First-principles data

With HSE06 ΔSCF on r2SCAN+rVV10 geometries, we obtain for a surface O atom (bonded to 3 Al, and to Ga of the adsorbate; 0.5 Å below the adsorbate-free surface's top heavy atom) beside reacted GaMe3 (split into C2H6Ga (on O) and CH3 (on Al)) on bare non-crystalline Al2O3 (coverage 0.90 per nm²) (remark: its lab check passed, but had no case like this; one small patch, and a learned potential made the glass; other products may be lower) a core-level O 1s binding energy (from the vacuum level of the adsorbate-free surface, calibrated to one measured line) of 536.52 eV and a core-level O 1s binding-energy shift (relative to the substrate's own line) of -0.30 eV.
With r2SCAN ΔSCF on r2SCAN+rVV10 geometries, we obtain for a surface O atom (bonded to 2 Si, and to Al of the adsorbate; 0.1 Å above the adsorbate-free surface's top heavy atom) beside intact adsorbed AlCl3 on α-cristobalite SiO2(101) bearing 4.9 Si-H bonds per nm² (coverage 0.61 per nm²) (remark: its lab check passed, but had no case like this) a core-level O 1s binding energy (from the vacuum level of the adsorbate-free surface, calibrated to one measured line) of 539.02 eV, a core-level O 1s binding-energy shift (relative to the substrate's own line) of 1.29 eV, an initial-state part of the O 1s shift (relative to the substrate's own line) of 1.57 eV and a final-state (screening) part of the O 1s shift (relative to the substrate's own line) of -0.28 eV.
With HSE06 ΔSCF on r2SCAN+rVV10 geometries, we obtain for a surface O atom (bonded to Hf, and to Nb of the adsorbate; accepting an H bond from O; level with the adsorbate-free surface's top heavy atom) beside intact adsorbed NbCl5 on amorphous HfO2 with 6.7 OH per nm² (coverage 0.84 per nm²) (remark: its lab check passed, but had no case like this; one small patch, and a learned potential made the glass; a bond of the surface opens) a core-level O 1s binding energy (from the vacuum level of the adsorbate-free surface, calibrated to one measured line) of 535.10 eV and a core-level O 1s binding-energy shift (relative to the substrate's own line) of 0.75 eV.